Compound  Space group  Theory  Remark  Formation energy [eV per atom]
La$_2$IrAg  R3m, #160  r2SCAN+rVV10  -  -0.49
Ti$_2$PtPdSi$_2$  Pmn2$_1$, #31  PBEsol  -  -1.01
K2SnSeTe  P21/m  PET-OMat-S+D3(BJ) (machine-learned potential)  -  -0.85
NaPbIrH6  P3m1  rSCAN  doubtful: it includes the strain energy of another functional's geometry  -0.18
Al$_2$AsSb  P4/nmm, #129  r2SCAN  -  0.07
InSBr  C2/m  LDA  doubtful: it includes the strain energy of another functional's geometry  -0.84
In$_3$B$_4$P$_4$As$_3$  R3m, #160  r2SCAN+SOC  doubtful: it includes the strain energy of another functional's geometry  0.07
Cr$_4$N  Cmmm, #65  RPA@r2SCAN  -  -0.13
Sr$_2$GaNbO$_6$  Fm$\bar{3}$m, #225  MACE-MPA-0+D3(BJ) (machine-learned potential)  -  -2.89
Cs2ZnPbCl6  Fm-3m  r2SCAN  -  -1.76
Li$_2$Ca$_2$PAs  P$\bar{6}$m2, #187  HSE06  doubtful: it includes the strain energy of another functional's geometry  -1.13
Cd$_2$HgSeTe$_2$  Cm, #8  PET-OMat-S (machine-learned potential)  -  -0.39
Ca$_2$SeTe  P4/mmm, #123  vdW-DF2  -  -1.92
PtPdZn  I4mm, #107  LDA  -  -0.43
Cs$_2$SnCl$_3$Br  I4mm, #107  GAM  doubtful: it includes the strain energy of another functional's geometry  -1.58
LaNiZn  P4/nmm  optB88-vdW  -  -0.37
Hf$_2$NbAlC$_4$  Pmmm, #47  PBEsol  -  -0.50
La$_2$AgIn$_3$  P3m1, #156  PET-MAD-S 1.6 (machine-learned potential)  -  -0.63
Sr$_2$AgMg  P4/mmm, #123  SG4  -  -0.10
CsMgSbBr6  P312  r2SCAN  -  -1.46
NbTa$_4$Mo  P3m1, #156  HSE06  doubtful: it includes the strain energy of another functional's geometry  -0.06
Ti$_6$MoSn  Pm$\bar{3}$, #200  HSE06  -  -0.07
In4AlSb5  I-4  HSE06  doubtful: it includes the strain energy of another functional's geometry  -0.24
GeSc2S4  R3m  rVV10  -  -1.54